The (112) surface plane of tetragonal Ag<sub>2</sub>MgSnSe<sub>4</sub> in I-4 (terminated by 3 Se (out of 4 Se) over Ag<sub>2</sub>MgSn, from the bulk band edges) was studied in r2SCAN+rVV10, where its ionization potential equals 6.1 eV. Within r2SCAN with HSE06 band edges, N on O's site in Sr2PO3N in Pnma (site 8d at 0.23 0.53 0.33) is found to have a transition level above valence band (+1/0) of 0.61 eV, a transition level below conduction band (+1/0) of 4.64 eV, a transition level above valence band (0/-1) of 1.50 eV and a transition level below conduction band (0/-1) of 3.75 eV. Within r2SCAN+rVV10, C9H6N3O7Tb in P-1 is found to have a nearest neighbours (O–H) of 0.98 Å, a nearest neighbours (N–H) of 1.03 Å, a nearest neighbours (C–H) of 1.08 Å, a nearest neighbours (C–O) of 1.25 Å, a nearest neighbours (C–N) of 1.31 Å and a nearest neighbours (C–C) of 1.38 Å. Within DFT (r2SCAN), a random alloy of Ba2YRu0.25Ir0.75O6 in Fm-3m is found to have a mean nearest neighbour distances (Ru–O) of 1.96 Å and a mean nearest neighbour distances (Ir–O) of 1.97 Å. Within r2SCAN with HSE06 band edges, Al on Ga's site in monoclinic GaAlO3 in C2/m (in the growth that favours it most) is found to have a formation energy with Fermi level at valence band top (charge 0) of -0.01 eV. The (10-11) surface plane of trigonal Ca<sub>3</sub>Mg<sub>2</sub>Cu<sub>2</sub>Sb<sub>4</sub> in P-3m1 (terminated by Cu over Sb, Ca, Mg and Sb) was studied in r2SCAN+rVV10, where its outer atoms move out from slab middle (Cu) equals -0.55 Å. An Al substitutional on Ge (Al<sub>Ge</sub>) in orthorhombic Sn<sub>3</sub>GeO<sub>8</sub> in Immm was studied in r2SCAN with HSE06 band edges (remark: further charges may be stable), where its transition level above valence band (0/-1) equals 0.86 eV and its transition level below conduction band (0/-1) equals 2.02 eV. Within DFT (r2SCAN), a neutral vacancy on the Nb sublattice (V<sub>Nb</sub>) in orthorhombic strontium pyroniobate (Sr<sub>2</sub>Nb<sub>2</sub>O<sub>7</sub>) in Cmc2<sub>1</sub> (lattice site 4a (0 0.34 0.47), μ_Nb at the Nb-rich limit) is found to have a unrelaxed formation energy of 19.20 eV and a change of net moment of 1 μB. Within r2SCAN with HSE06 band edges, a H substitutional on C (H<sub>C</sub>) in 3C-silicon carbide in F-43m (Δμ at the growth limit of lowest defect ΔH<sub>f</sub>) (remark: further charges may be stable) is found to have a formation energy with Fermi level at valence band top (charge +3) of 1.06 eV, a formation energy with Fermi level at valence band top (charge +2) of 2.02 eV, a formation energy with Fermi level at valence band top (charge +1) of 2.96 eV, a formation energy with Fermi level at valence band top (charge 0) of 5.05 eV and a formation energy with Fermi level at valence band top (charge -1) of 7.84 eV. Within DFT (r2SCAN), the (10-1) surface plane of monoclinic terbium oxyhydroxide (TbO(OH)) in P2<sub>1</sub>/m (terminated by H over O, from the bulk band edges) (remark: 4f levels left out) is found to have an electron affinity of 1.1 eV. Within DFT (r2SCAN), a single Sb ↔ Sc site swap in half-Heusler ScNiSb (charge: 0) is found to have an energy to exchange two nearby atoms of 6.48 eV. Within r2SCAN with HSE06 band edges, an O substitutional on As (O<sub>As</sub>) in cubic boron arsenide (Δμ at the growth limit of lowest defect ΔH<sub>f</sub>) is found to have a formation energy with Fermi level in mid gap of 4.75 eV. Within DFT (r2SCAN), a random alloy of Nb2.25Ta0.75B4 in Immm is found to have a formation energy of -0.8 eV per atom. Within r2SCAN+U, the (001) surface plane of monoclinic V<sub>4</sub>O<sub>3</sub>F<sub>9</sub> in C2 (terminated by a half-occupied layer of O over F, from the bulk band edges) is found to have an electron affinity of 6.6 eV. Within r2SCAN+rVV10 on a learned potential's paths, Zn vacancy diffusion in tetragonal Zn<sub>2</sub>TeSe in P-4m2 (ion charge: 2, path: the easiest that leads in all three directions) is found to have a migration barrier in all three directions of 1.24 eV. rhombohedral Pt<sub>2</sub>AsTe in R3m was studied in r2SCAN+rVV10, where its states at Fermi level with spin-orbit coupling equals 0.38 per eV per atom. The (111) surface plane of rock-salt lead selenide (terminated by a half-occupied layer of Pb over Se, from the bulk band edges) was studied in hybrid DFT (HSE06), where its ionization potential equals 4.0 eV. Within hybrid DFT (HSE06), the (112) surface plane of tetragonal silicon disulfide in I-42d (terminated by a half-occupied layer of S over S and Si, from the bulk band edges) is found to have an electron affinity of 3.3 eV. Within DD-RSH-CAM, Pd in an interstitial position (Pd<sub>i</sub>) in beta-gallium oxide (remark: further charges may be stable) is found to have an emission width at 300 K (hole capture at charge +1) of 0.77 eV. Within DFT (r2SCAN), the (001) surface plane of monoclinic YAg(CO<sub>3</sub>)<sub>2</sub> in C2/c (terminated by O over O and CO) is found to have a surface energy of 0.5 J/m². Within DFT (r2SCAN), YWN2 in Pnma is found to have a volume of 12 Å³ per atom. The (101) surface plane of tetragonal YPt<sub>3</sub>B in P4mm (terminated by Pt over Pt and B) was studied in DFT (r2SCAN), where its work function equals 4.6 eV. Within DFT (r2SCAN), the (103) surface plane of tetragonal ThAu<sub>2</sub>Ge<sub>2</sub> in I4/mmm (terminated by Au over Ge) is found to have a work function of 4.0 eV. Within DFT (r2SCAN), a random substitutional alloy of LaPd<sub>x</sub>Ni<sub>1−x</sub>Ge<sub>2</sub> (x = 0.75) in Cmcm is found to have a formation energy of -0.9 eV per atom. The (0001) surface of Gd6BiO12 in R-3 (ending in 3 O over 3 O and 3 Gd) was studied in DFT (r2SCAN), where its work function equals 6.0 eV. The (001) surface plane of tetragonal Sr<sub>2</sub>Cu<sub>6</sub>P<sub>5</sub> in I4/mmm (terminated by a half-occupied layer of Sr over P) was studied in DFT (r2SCAN), where its work function equals 2.0 eV. A random substitutional alloy of Pb<sub>x</sub>Ba<sub>1−x</sub>Se (x = 0.257) in Fm-3m was studied in r2SCAN+rVV10, where its volume equals 34 Å³ per atom. Within DFT (r2SCAN), the (001) surface of CdSiAsP in I212121 (ending in half a plane of As over CdSi) is found to have an outer atoms move out from slab middle (As) of 0.14 Å. Within hybrid DFT (HSE06), the (101) surface plane of tetragonal Cu<sub>2</sub>InAlS<sub>4</sub> in I-4 (terminated by S over In, S and Al, from the bulk band edges) is found to have an ionization potential of 6.1 eV. An In substitutional on Cd (In<sub>Cd</sub>) in orthorhombic CdSbS<sub>2</sub>Cl in Pnma was studied in r2SCAN with HSE06 band edges, where its unpaired electrons (charge +1) equals 0.00, its unpaired electrons (charge 0) equals 1 and its unpaired electrons (charge -1) equals 0.00. A N substitutional on O (N<sub>O</sub>) in low-temperature La<sub>2</sub>WO<sub>6</sub> (4a (0.0, 0.29, 0.82)) was studied in r2SCAN with HSE06 band edges, where its zero phonon line (electron capture at charge 0) equals 3.33 eV, its relaxation energy (electron capture at charge 0) equals 1.12 eV, its mean phonon energy (electron capture at charge 0) equals 58 meV, its lower bound on the Huang Rhys factor (electron capture at charge 0) equals 19.3, its classical barrier to nonradiative capture (electron capture at charge 0) equals 1.08 eV and its emission peak if radiative (electron capture at charge 0) equals 2.21 eV. The La self-interstitial (La<sub>i</sub>) in orthorhombic La<sub>3</sub>AlO<sub>6</sub> in Cmc2<sub>1</sub> was studied in r2SCAN with HSE06 band edges, where its unpaired electrons (charge +3) equals 0.00, its unpaired electrons (charge +2) equals 1, its unpaired electrons (charge +1) equals 0.00, its unpaired electrons (charge 0) equals 1 and its unpaired electrons (charge -1) equals 0.00.